Calculated properties

compound; symmetry; case; theory; remark; result; measured
MnF2; Pbcn; -; r2SCAN+U; -; bulk modulus 81 GPa; MnF2 (rutile, P42/mnm): bulk modulus 87.99 GPa (298 K, adiabatic, Hill average from single-crystal elastic constants, resonance)
(100) B20 GaPd surface; -; -; RPBE; -; adsorption energy of S by RPBE -0.39 eV; -
AgZn16Sn15As24N8; P1; -; r2SCAN; -; volume 22 Å³ per atom; -
double perovskite Ba2YSbO6; Fm-3m; -; HSE06; -; least vertical distance from the electrons' band to the next, near its edge, in HSE06, up to 5 eV 0.42 eV; -
BiSc3Te2; Immm; -; r2SCAN; -; volume 26 Å³ per atom; -
LiPt7; Fm-3m; -; r2SCAN; -; "shear modulus 85 GPa; Young's modulus 228 GPa"; -
Mg2ZnTe3; Cc; -; DD-r2SCANH with spin-orbit coupling; -; calculated band gap 3.3 eV; -
Tl2TiO3; Pnma; (102) surface; r2SCAN; -; surface energy 0.3 J/m²; -
Mg2BaLi10; Fmmm; -; r2SCAN+rVV10; -; formation energy 0.0 eV per atom; -
UFeIr2; P4/mmm; (112) surface; r2SCAN; -; surface energy 2.1 J/m²; -
MgY4S2; Cmcm; -; r2SCAN; -; volume 26 Å³ per atom; -
alumotantite (aluminum tantalate); -; (111) facet; r2SCAN; -; surface energy 1.5 J/m²; -
(001) MnSmSi surface; P4/nmm; -; RPBE; -; adsorption energy of N by RPBE -0.83 eV; -
ZnIn2SnO6; R3; (10-14) surface; r2SCAN+rVV10; may be polar; surface energy 1.6 J/m²; -
NiCo3Si8; Pm-3m; -; r2SCAN; -; bulk modulus 195 GPa; -
Sc3SbTe3; I4132; -; r2SCAN+rVV10; -; net magnetic moment 0.0 μB per atom; -